* o-hafnium(IV) oxide (No. 29), substitutional aluminum impurity at the hafnium site next to a substitutional yttrium impurity at the hafnium site (Al_Hf–Y_Hf), charge -1, spin 1/2, about C1 symmetry, nucleus: O with 1 Al at 1.99 Å, 2 Hf at 2.06 to 2.19 Å and 1 O at 2.28 Å, 2.28 Å from the atom with the most spin: DD-PBE0 on HSE06 geometries (remark: this charge is never the stable one; the electron may be partly the host's own) isotropic hyperfine interaction with the oxygen-17 nucleus -49.9 MHz, ¹⁷O dipolar hyperfine coupling T (A∥ = a_iso + 2T) -44.4 MHz, ¹⁷O quadrupolar coupling constant C_Q -3.38 MHz, spin-up minus spin-down electron count in the atom's Voronoi cell 0.269 electrons
* the aqueous cleavage of the Si-Si bond of SiH(OSiH3)2-SiH3 (a cluster model of silicon's native oxide) by HF with H3O⁺, 3 further explicit waters, etchant at 1 mol/L, its parts already together, an alternative to the lowest path found, direct path with no adduct: LC-ωPBE-D3(BJ)/SMD//B3LYP-D4 (remark: this method missed its lab check) activation free energy at 25 °C (largest rise from the reactants or any earlier minimum) 145.3 kJ mol⁻¹
* reaction TiI4(g) + 6 SiH4(g) → TiSi2(s) + 4 SiH3I(g) + 6 H2(g): CCSD(T) with measured sublimation enthalpies and rev-vdW-DF2's formation energy of the solid enthalpy change of the reaction at 298 K -0.80 eV
* In-Zn-O in the amorphous phase (In:Zn at. ratio 1:2), O atom (bonded to 1 In and 3 Zn; 2.76 Å from the defect) at an O vacancy holding two H (charge 0; as two H on metals; the missing O was bonded to 2 In and 2 Zn; nearest metals Zn at 1.9 Å, In at 2.4 Å, Zn at 2.6 Å, In at 2.8 Å and Zn at 3.0 Å): LAK on r²SCAN geometries (remark: such values missed their lab check; a learned potential made the glass) ¹⁷O quadrupole coupling C_Q (eQV_zz/h) -1.92 MHz
* F-substituted GaN(0001) (1.0 N per nm² → 3 F each, F/Ga_top = 3/4), A = 1.05 nm² per surface cell: r²SCAN+rVV10 (remark: a rebuilt layer, which a real surface needn't reach; the polar slab has an unscreened field) no. of broken back bonds (whole cell) 1
* SiC (P63mc), interstitial O at the Si core of the basal 30° Shockley partial, 4H polytype, Burgers vector 1/3⟨1-100⟩, line along ⟨11-20⟩, glide plane (0001), core structure: glide set, with its core atoms paired along the line, one defect per 12.3 Å of line: HSE06 on r²SCAN geometries (remark: the same calculation in r2SCAN missed its lab check in Si) E_b to the dislocation (q = 0, E_b > 0 attractive) 2.54 eV
* CuZn (No. 221), cleavage along the (111) plane, cleavage between adjacent Zn and Cu planes spaced 0.84 Å apart: PBEsol on rescaled r²SCAN geometries (remark: not checked against measurements; may depend on the slab's thickness) relaxed work of separation W_sep in the 1×1 surface cell (both surfaces combined) 3.39 J m⁻²
* reaction Si2H6* → SiH3SiH2* + H* on Si-terminated IrSi(011) (axes b < a < c) precovered with 2.5 CH2CHCH2 per nm², lateral cell area: 1.57 nm²: rev-vdW-DF2 (remark: not checked against measurements; it may split as it lands) ΔE of reaction with adsorbates at infinite separation -1.98 eV